r2SCAN+rVV10 predicts that P-6m2 WN(0001) on P63/mmc Pr(0001) has a work of separation of 4.78 J/m², a shortest distance across of 2.31 Å and a contact potential of 3.84 eV.
r2SCAN+rVV10 gives the cubic Ir (111)/trigonal Ta2C (0001) interface a work of separation of 6.66 J/m², a shortest distance across of 2.50 Å and a contact potential of 0.594 eV.